[PBEsol] Te-doped polar orthorhombic ZrO2 (Pca2₁) with Te on 6.25% of cation sites, stress-free, one quasi-random Zr30Te2O64 cell (remark: not checked against measurements): average high-frequency dielectric constant ε∞ = 5.68
[r²SCAN] tantalum nitride (TaN) (Fm-3m, no. 225), (100) face, 15.4 Å slab, relaxed in the 1×1 cell, cut between atomic planes 2.20 Å apart, with Ta and N outermost on both sides, for the outermost N atom (remark: in r2SCAN the structure is unstable, or nearly so, even before it's strained; may depend on the slab's thickness; r2SCAN probably overstates the clean faces' magnetism): vertical shift from the bulk lattice site (positive towards the vacuum) = 0.19 Å, lateral atomic relaxation from the bulk-truncated position = 0.23 Å, QTAIM atomic charge = -1.72 e, nearest N–Ta separation = 2.216 Å
[HISS] low quartz (SiO2), Hf–vacancy complex (Hf_{Si}–V_{O}), net spin 0 μB at charge +2 and 1 μB at charge +1, in a metastable form at charge +1 (remark: it has rearranged away from the named sites; one charge is never the lowest (negative U); an unsure charge correction): total mass-weighted distortion ΔQ (+2/+1) = 24.11 amu^½ Å, largest atom displacement on changing charge state, +2/+1 = 1.71 Å
[HSE06] sinoite (Si2N2O), F–vacancy complex (F_{O}–V_{Si}), charge -2, spin 1/2, about C1 symmetry, nucleus: Si with 1 O at 1.63 Å and 3 N at 1.68 to 1.76 Å, 1.68 Å from the atom with the most spin, mean of 2 alike: local spin population from Voronoi analysis = 0.007 electrons, net s-electron spin within the atom's projector augmented-wave sphere = -0.004 electrons, p-orbital spin population in the atom's PAW sphere = -0.004 electrons, atomic d spin population ρd (PAW sphere) = 0.011 electrons
[r²SCAN+rVV10//rev-vdW-DF2] elementary step *Al(C2H5)(acac) → *Al(C2H5) + *acac on the Al/Ir termination of IrAl(110), acac: acetylacetonate (remark: the same calculation in rev-vdW-DF2 missed its lab check; the saddle has no imaginary mode on a rigid slab; the surface itself rearranges; a much lower path may exist): Ea from the adsorbed reactant = 1.57 eV
[r²SCAN+rVV10//rev-vdW-DF2] MoH2Cp2 adsorbed on Si-terminated Mo3Si(110) (remark: the same calculation in rev-vdW-DF2 missed its lab check): adsorption energy E_ads (negative = bound) = -1.45 eV, formation energy with Mo(s), CH4(g) and H2(g) as reference states = 11.72 eV
[HSE06 on r²SCAN geometries] amorphous InGaZnO4 (cooled at 270 K/ps), O atom (bonded to 3 In and 1 Ga; 2.39 Å from the defect) at an O vacancy (charge +2; the missing O was bonded to 1 In and 2 Ga; nearest metals Ga at 2.1 Å, In at 2.2 Å, Ga at 2.4 Å, Zn at 3.0 Å and Ga at 3.0 Å) (remark: such values missed their lab check; a learned potential made the glass; includes a lasting rearrangement of the glass): ¹⁷O quadrupole coupling constant (C_Q) = -1.80 MHz
[HSE06-D3//r²SCAN+rVV10] TaCl5 on clean MgO(100), coverage 0.71 per nm², intact (remark: not checked against measurements; a bond of the surface opens): adsorption energy (negative if bound) = -3.33 eV
[PBEsol] a single Mo adatom at a close-packed step of Rh(100) (remark: the same calculation in r2SCAN+rVV10 missed its lab check on metal adatoms): Ead at the lower side of the step edge (isolated-atom reference, negative = stable) = -7.031 eV
[ωB97M-V//PBE0-D3(BJ)] the gas-phase reaction InCl2(NEt2) → InHCl2 + EtN=CHMe (remark: not checked against measurements): 298 K reaction enthalpy = 73.9 kJ mol⁻¹, Gibbs free energy of reaction at 298 K and 1 bar = 22 kJ mol⁻¹, Gibbs free energy of reaction at 500 K and 1 bar = -17 kJ mol⁻¹, Gibbs free energy of reaction at 700 K and 1 bar = -56 kJ mol⁻¹
[rev-vdW-DF2] subsurface interstitial H under the Ni/Si-terminated NiSi(010) surface, axes b < a < c, 1.7 H atoms/nm², most stable site up to 2.15 Å deep: height of H relative to the top atomic plane of the clean surface = -0.97 Å, nearest-neighbor H–Ni distance = 1.57 Å, nearest-neighbor H–Si distance = 1.77 Å, Bader charge of the hydrogen atom = -0.34 e
[r²SCAN+rVV10] bare (110) face of tungsten, inhibitor layer of trimethylamine (bound by NMe3 → C3H8N* + ½ H2), 1.48 nm² cell (remark: this method missed its lab check on layers' densities and losses; its electronic state is in doubt): reaction energy per added molecule from 2.7 to 3.4 per nm² = -0.41 eV, reaction energy per added molecule from 3.4 to 4 per nm² = -0.15 eV
[LAK on r²SCAN geometries] amorphous oxide of Ga and Zn in the atomic ratio 1:2, O atom (bonded to 1 Ga and 3 Zn; 3.18 Å from the defect) at an O vacancy holding one H (charge -1; as H on metal; the missing O was bonded to 4 Zn; nearest metals Zn at 1.6 Å, Zn at 1.8 Å, Zn at 1.9 Å, Zn at 2.1 Å and Zn at 2.9 Å) (remark: such values missed their lab check; a learned potential made the glass; it may ionize in a larger cell; metals trap two of the electrons, and in HSE06 such forms are almost never as stable as charge +1; the sign means little, as η is near 1): ¹⁷O quadrupole coupling constant (C_Q) = 3.01 MHz
[ωB97X-D3(BJ)] gaseous YCl2(SH)⁺, doublet, cation of: dichloro(sulfanyl)yttrium: zero-point vibrational energy (ZPVE) = 0.296 eV, lowest harmonic vibrational wavenumber = 54 cm^-1, highest ν_harm = 2703 cm^-1
[PBE0-D3(BJ)//ωB97X-D3(BJ)] gaseous Ti(OMe)4, name: tetramethoxotitanium (remark: not checked against measurements): VIE = 9.29 eV, AIE = 8.69 eV, EA_adiab = 0.32 eV, anion vertical detachment energy = 1.15 eV
[PBEsol ΔSCF on r²SCAN+rVV10 geometries] clean Si(100)-p(2×2) with buckled dimers, C atom (bonded to 2 H, O and C) of intact adsorbed EtOH, coverage 0.85 per nm² (remark: less sure, as electrons probably drifted into a level that the hole pulls down): C 1s BE (vs. E_vac of the adsorbate-free surface, one-point calibration to experiment) = 292.16 eV